{"compound": "sulvanite Cu3S4V", "space_group": "P-43m, No. 215", "method": "r2SCAN meta-GGA", "bulk modulus [GPa]": 47}
{"compound": "O4PbSn2", "space_group": "P42/mbc, No. 135", "method": "r2SCAN meta-GGA", "hydrogenic donor ionization energy ED [meV]": 19.2, "effective Bohr radius of a hydrogenic donor [Å]": 23.3, "static dielectric constant for point-charge screening": 16.1}
{"compound": "C6Zr7", "space_group": "R-3m, No. 166", "method": "r2SCAN meta-GGA", "remark": "the magnetic order is undecided", "largest site-resolved magnetic moment [μB]": 0.16, "magnetisation μ0M [T]": 0.00, "Fermi-level spin polarization magnitude [%]": 0.00, "FM stabilisation energy against the most favourable competing order [meV per magnetic atom]": -2}
{"compound": "O5Sc2Ti", "space_group": "Cmcm, No. 63", "method": "r2SCAN meta-GGA", "cell volume per atom [Å³ per atom]": 12.5}
{"compound": "tantalum hemicarbide(10-10) surface", "space_group": "P63mc, No. 186", "method": "r2SCAN meta-GGA", "γ_surf [J m⁻²]": 2.91}
{"compound": "Be2CuGaSe4", "space_group": "I-4, No. 82", "method": "a fit to the RPA's screening (on r²SCAN's bands)", "inverse range of the dielectric screening [Å⁻¹]": 1.25}
{"compound": "Co2NaNd2Si2", "space_group": "I4/mmm, No. 139", "method": "r²SCAN+rVV10", "average surface energy γ_avg of the Wulff particle [J m⁻²]": 0.81, "percentage of total facet area from the dominant form in the equilibrium morphology [%]": 56, "flatness of the crystal's equilibrium form": 3.02, "elongation of the Wulff polyhedron": 1, "sphericity of the Wulff shape": 0.76, "formation energy E_f of 5 nm NPs [eV/atom]": -0.359}
{"compound": "HgI2Si", "space_group": "Pmma, No. 51", "method": "HSE06+D3", "cell volume per atom [Å³ per atom]": 39.3}
{"compound": "Ag2RaS4Sn", "space_group": "Ama2, No. 40", "method": "r2SCAN meta-GGA", "net spin moment [μB per atom]": 0.00}
{"compound": "dicobalt nitride", "space_group": "Pnnm, No. 58", "method": "r2SCAN meta-GGA", "elastic shear modulus [GPa]": 98, "modulus of elasticity in tension [GPa]": 254}
{"compound": "LuPt5Si", "space_group": "P4/mmm", "system": "(113) surface", "method": "r2SCAN meta-GGA", "work function φ [eV]": 5.03}
{"compound": "GeScSe3", "space_group": "Cmc21, No. 36", "method": "r²SCAN+D4", "mass density [g/cm^3]": 4.88, "decomposition energy (negative if stable) [meV/atom]": 102, "DOS at the Fermi level [per eV per atom]": 0.22}
{"compound": "As2Pd2Sr", "space_group": "I4/mmm, No. 139", "method": "GGA-PBEsol", "net spin moment [μB per atom]": 0.00}
{"compound": "Ni2Cu4InSb", "space_group": "P-4m2", "method": "r²SCAN+rVV10", "mass density [g/cm^3]": 9.49, "decomposition energy (negative if stable) [meV/atom]": 127, "crystal binding energy relative to isolated atoms [eV/atom]": 3.98, "DOS at the Fermi level [per eV per atom]": 0.36}
{"compound": "Ag12Cd5GdInSe12Sn5Te12", "space_group": "C2, No. 5", "method": "HSE06 hybrid DFT", "theoretical minimum direct band gap [eV]": 0.70}
{"compound": "LiY7Cu16O32", "space_group": "P1", "method": "HSE06 hybrid DFT", "theoretical band-gap energy [eV]": 1.59}